First-principles data

hexagonal Co2 Nb1 in P6$_{3}$/mmc, No. 194, -1.5% uniaxial strain parallel to [0001] by HSE06 => calculated band gap 0.00 eV [measured: unstrained Co2 Nb1 (MgCu2 type, Fd-3m): band gap 0 eV (a metal, no gap)]
monoclinic Pt1 Te4 Ti1 in P2/m, No. 10, P = 4 GPa by rev-vdW-DF2 => calculated band gap 0.00 eV